First-principles data

LiScGe2O6 (P21/c) by DFT-r2SCAN => CBM effective mass 0.55 m₀
C13H12N2O2 (Cc) by r²SCAN+rVV10 => CBM effective mass 18.00 m₀
Ra2PoBr2 (P-3m1) by r²SCAN+rVV10 => CBM effective mass 0.24 m₀
NaCa2PuTe4 (P2/m) by r²SCAN+rVV10 => CBM effective mass 11.00 m₀
CdTiSiO5 (C2/c) by DFT-r2SCAN => CBM effective mass 0.99 m₀
SrMnGe2S6 (C2/c) by r²SCAN+rVV10 => CBM effective mass 3.30 m₀
K2NaCrH6 (Fm-3m) by DFT-r2SCAN => CBM effective mass 0.87 m₀
C9H4FeN2O4 (P21/c) by r²SCAN+rVV10 => CBM effective mass 13.00 m₀
Ca2ZrTiO6 (P21/c) by DFT-r2SCAN => CBM effective mass 1.20 m₀
CsPSeS2 (Immm) by r²SCAN+rVV10 => CBM effective mass 1.20 m₀
CaFeGaO4 (Cmcm) by r²SCAN+U => CBM effective mass 9.40 m₀
Sr2LaMoO6 (P21/c) by r²SCAN+U => CBM effective mass 1.50 m₀
elpasolite Cs2NaUCl6 by r²SCAN+U => CBM effective mass 3.10 m₀
KTmTe2 (R-3m) by r²SCAN+rVV10 => CBM effective mass 0.47 m₀
Y3MoO6 (R-3) by r²SCAN+U => CBM effective mass 0.54 m₀
C11H12OS2 (P-1) by r²SCAN+rVV10 => CBM effective mass 12.00 m₀
TlAg2CrF8 (P2/m) by r²SCAN+U => CBM effective mass 0.73 m₀
C14H8Mn2MoN12 (P-1) by r²SCAN+rVV10 => CBM effective mass 3.30 m₀
Ba3V2Se8 (R-3m) by r²SCAN+rVV10 => CBM effective mass 2.50 m₀
Cs2RbGaBi2 (Ibam) by r²SCAN+rVV10 => CBM effective mass 0.12 m₀
Cs3SrSn2Br9 (P-3m1) by r²SCAN+rVV10 => CBM effective mass 0.48 m₀
NaMnGe2O6 (C2/c) by r²SCAN+U => CBM effective mass 1.90 m₀
Fr3Rb2AtO6 (C2/m) by DFT-r2SCAN => CBM effective mass 0.52 m₀
TlBeSbCl6 (P3) by r²SCAN+rVV10 => CBM effective mass 2.10 m₀